First-principles data

MgWAg2 (P2/m, monoclinic) by r2SCAN => theoretical density 10.29 g/cm^3, energy relative to competing phases 61 meV atom⁻¹, cohesive energy of the solid 3.91 eV per atom, electronic DOS g(EF) 0.31 per eV per atom
Sn5Ge4 (C2/m) by r2SCAN => theoretical density 5.53 g/cm^3, energy relative to competing phases 32 meV atom⁻¹, cohesive energy of the solid 3.50 eV per atom, electronic DOS g(EF) 0.01 per eV per atom
Ni2Sc2O5 (P-3m1, trigonal) by r2SCAN+U => largest site-resolved magnetic moment 1.69 Bohr magnetons, μ0M 0.00 T, energy gain of the FM state over the most stable alternative spin configuration -47 meV per magnetic atom
Mn6RuSn (Fm-3m, cubic) by r2SCAN (remark: the magnetic order is undecided) => largest site-resolved magnetic moment 3.81 Bohr magnetons, μ0M 0.00 T, absolute spin polarisation at the Fermi level 0.00 %, energy gain of the FM state over the most stable alternative spin configuration -177.7 meV per magnetic atom
NiCr2GeO6 (R3) by r2SCAN+U => theoretical density 5.68 g/cm^3, energy relative to competing phases 25 meV atom⁻¹
2H-WS2 by AFQMC on cohesion (against r2SCAN+rVV10) => auxiliary-field quantum Monte Carlo correction to the cohesive energy 0.13 eV per atom
TiPd3Si3 (P-62m, hexagonal) by r2SCAN (remark: the magnetic order is undecided) => net spin moment 0.0 μB/atom
CrNbO5 (P21, monoclinic) by r2SCAN+U+rVV10 => theoretical density 4.61 g/cm^3, energy relative to competing phases 123 meV atom⁻¹
FeRhBe2 (Fm-3m, cubic) by r2SCAN (remark: the magnetic order is undecided) => largest site-resolved magnetic moment 2.40 Bohr magnetons, μ0M 0.69 T, absolute spin polarisation at the Fermi level 68 %
Tl6Si2O7 (P-3, trigonal) by DD-r2SCANH with spin-orbit coupling => excess of the smallest direct bandgap over the fundamental bandgap at the DD-r2SCANH level 0.03 eV
NaMgHgSbTe (P3m1, trigonal) by r2SCAN+rVV10 => incompressibility 34 GPa
Ru2SiO7 (I-4m2, tetragonal) by r2SCAN+rVV10 => V/N 11 Å3/atom
MoMnC (Pna21, orthorhombic) by r2SCAN => modulus of rigidity 107 GPa, Young's modulus E 269 GPa
RbBaAs (F-43m) by r2SCAN => formation energy from the elements -0.9 eV per atom
CaPd3 (P63/mmc, hexagonal) by r2SCAN => formation energy from the elements -0.5 eV per atom
AlPO4 (I-4) by DD-RSH-CAM => calculated energy gap 11.3 eV; vs expt.: AlPO4 (phase not stated): optical gap 8.1 eV